{"formula": "intermediate in the aqueous oxidation of Ga(OH)₂(H₂O)-PH₂ (a cluster model of GaP) by HO₂⁻ at the Ga-P bond", "case": "3 further explicit waters, etchant at 1 mol/L, multistep oxidation; at this point: with the bond whole and no new group other than water on the metal after the oxidant has split", "xc": "ωB97M-V/SMD//B3LYP-D4", "bond order (Wiberg) of the Ga–P linkage to the departing fragment": 0.72, "partial charge on the central Ga from IAO population analysis [e]": 1.12, "IAO charge on the leaving P [e]": 0.89}